Calculated properties

crystal; system; theory; mean bond length from Cd to the ligand's carboxyl O [Å]; mean bond length from Cd to the ligand's alcohol OH [Å]; mean bond length from Cd to hydroxide [Å]; mean bond length from Cd to water [Å]; number of hydrogen bonds donated to the outer waters; number of hydrogen bonds accepted from the outer waters
[Cd(C6H5O7)(OH)(H2O)2]2- in aqueous media; "octahedral, singlet, ligand bound by 1 alcohol OH and 2 carboxyl O, protonated at coordinated alcohol O; ligand, in any protonation state: citrate"; B3LYP-D4/C-PCM with 12 explicit outer waters; 2.338; 2.399; 2.181; 2.388; 4; 11